We ran HSE03 on the (11-20) surface of MgZn4S3Te2 in R3m (4.0 Å film) and found that its ionization energy is 6.4 eV.